| compound | case | theory | remark | electron energy at the peak of the ionization cross section [eV] |
|---|---|---|---|---|
| gaseous Ge(OH)(Me-amd) | name: (N,N'-dimethylacetamidinato)(hydroxo)germanium | binary-encounter-Bethe (BEB) theory on G0W0 levels//ωB97X-D3(BJ) | not checked against measurements | 74 |